When Y5Bi3S [P63/mcm] is calculated with r2SCAN+rVV10, the C11 is 145 GPa, the C12 is 50.8 GPa, the C13 is 36.3 GPa, the C33 is 119 GPa and the C44 is 38.8 GPa.
When Mg₆Ga₂Al intermetallic [C2/m] is calculated with r2SCAN meta-GGA, the C46 is 1.2 GPa.
When Cu2Ta3S6 [Cmc21] is calculated with r2SCAN meta-GGA, the C44 is 37.2 GPa, the C55 is 37.3 GPa and the C66 is 76.4 GPa.
When Sr₂Ca₃Au₂ intermetallic [C2/m] is calculated with r2SCAN meta-GGA, the C46 is 0.6 GPa.
When barium lanthanum indium selenide (BaLa₂In₂Se₇) [Pbam] is calculated with r2SCAN+rVV10, the C11 is 82.7 GPa, the C12 is 31.2 GPa, the C13 is 35.5 GPa, the C22 is 82.5 GPa, the C23 is 36.9 GPa and the C33 is 105 GPa.
We ran r2SCAN+U on magnesium manganese oxide (MgMn₆O₁₂) [Cc] and found that its C44 is 101 GPa, its C55 is 82.6 GPa, its C66 is 65.4 GPa, its C15 is 31.4 GPa, its C25 is 12.7 GPa and its C35 is 59.0 GPa.
When C₁₀H₁₁NO₄S [P1̄] is calculated with r2SCAN+rVV10, the C24 is -2.5 GPa, the C25 is 2.9 GPa, the C26 is 2.3 GPa, the C34 is 1.2 GPa, the C35 is -0.9 GPa and the C36 is -1.4 GPa.
We ran r2SCAN+rVV10 on Bi₄Sb₃Te [Pm] and found that its C11 is 54.4 GPa, its C12 is 22.3 GPa, its C13 is 31.2 GPa, its C22 is 73.3 GPa, its C23 is 40.3 GPa and its C33 is 56.5 GPa.
When YPd2Cu2Ag [Imm2] is calculated with r2SCAN meta-GGA, the C11 is 208 GPa, the C12 is 82.6 GPa, the C13 is 109 GPa, the C22 is 204 GPa, the C23 is 96.7 GPa and the C33 is 188 GPa.
We ran r2SCAN+rVV10 on S₃SeSn₃ [Cmcm] and found that its C44 is 18.2 GPa, its C55 is 14.9 GPa and its C66 is 8.7 GPa.
When LaFeAl intermetallic [C2/m] is calculated with r2SCAN meta-GGA, the C46 is 5.8 GPa.
When cesium lithium sulfide (CsLiS) [P4/nmm] is calculated with r2SCAN+rVV10, the C11 is 49.3 GPa, the C12 is 15.3 GPa, the C13 is 18.9 GPa, the C33 is 34.1 GPa, the C44 is 17.3 GPa and the C66 is 29.0 GPa.
We ran r2SCAN meta-GGA on MgNi6Si6 [P6/mmm] and found that its C11 is 282 GPa, its C12 is 125 GPa, its C13 is 96.1 GPa, its C33 is 454 GPa and its C44 is 72.4 GPa.
We ran r2SCAN meta-GGA on TiTaMo intermetallic [Cmcm] and found that its C11 is 307 GPa, its C12 is 119 GPa, its C13 is 127 GPa, its C22 is 260 GPa, its C23 is 160 GPa and its C33 is 268 GPa.
We ran r2SCAN meta-GGA on strontium titanium vanadium oxide (SrTiV₂O₈) [C2/m] and found that its C46 is -7.9 GPa.
We ran r2SCAN meta-GGA on RbBF4 [Pnma] and found that its C11 is 33.1 GPa, its C12 is 21.1 GPa, its C13 is 9.7 GPa, its C22 is 28.1 GPa, its C23 is 11.2 GPa and its C33 is 37.2 GPa.